Crystal & Space group & Theory & Remark & Enthalpy of formation [eV/atom] & experiment \\
\hline
GaAuYLi & F$\bar{4}$3m & r2SCAN & - & -0.61 & - \\
Zr2W3N5 & P-6m2 & PET-MAD-S 1.6 (machine-learned potential) & - & -0.85 & - \\
CaPdO3 & P6322 & LDA & - & -1.79 & - \\
MgCa$_{5}$Ge$_{2}$O$_{2}$ & Imm2 & r2SCAN & - & -1.64 & - \\
BiAuCa & P6$_{3}$mc & r2SCAN & - & -0.77 & - \\
NaCsS & P4/nmm & PBEsol & - & -1.11 & - \\
Na$_{2}$KSb & Fm$\bar{3}$m & PBEsol+D3(BJ) & - & -0.55 & - \\
CuMg2AlTe4 & I-42m & PBEsol & - & -0.53 & - \\
LiInGe2O6 & R3 & r2SCAN & - & -1.82 & - \\
ordered Al$_{0.5}$Ga$_{1.5}$CO & Fmm2 & MS2 & doubtful: it includes the strain energy of another functional's geometry & -0.72 & - \\
RuNbZr & I4mm & RPA@r2SCAN & - & -0.35 & - \\
ZnSnP$_{2}$ (zinc tin phosphide) & P$\bar{4}$m2 & r2SCAN & - & -0.27 & ZnSnP2 (I-42d): formation enthalpy = -86.6 kJ/mol \\